{"formula": "NaPtAs", "sg": "I41md", "xc": "r2SCAN meta-GGA", "volume [Å³ per atom]": 21.2}
{"formula": "Al5CrO6(OH)6", "sg": "Pm", "xc": "r²SCAN+U", "magnetic moment [μ_B/atom]": 0.00}